Simulation summary

* rhombohedral Cr1 Ga1 O3 (R3c): r2SCAN+rVV10 net magnetization 0.60 μB/atom
* orthorhombic Be2 Cu5 Si5 Y3 (Imm2): GGA-PBE net magnetization 0.00 μB/atom
* MgBeO2 (Cmc21): HSE net magnetization 0.00 μB/atom
* Li5RhO4 (C2/m): r²SCAN net magnetization 0.00 μB/atom
* LiH6AsO6 (P3): GGA-PBEsol net magnetization 0.00 μB/atom
* MAX-phase Ti2GaN: r²SCAN net magnetization 0.00 μB/atom
* orthorhombic Ca1 F4 Tl2 (Pbam): r²SCAN net magnetization 0.00 μB/atom
* BeF2 (I-4): GGA-PBEsol net magnetization 0.00 μB/atom
* cubic Ce1 Ni4 Sc1 (F-43m): r²SCAN net magnetization 0.07 μB/atom
* tetragonal double perovskite Cs2AgAuCl6: GGA-PBE net magnetization 0.00 μB/atom
* trigonal As2 Cs2 La1 Na1 (P3m1): r²SCAN net magnetization 0.00 μB/atom
* rhombohedral As3 Ni2 Sn3 (R-3): r²SCAN net magnetization 0.00 μB/atom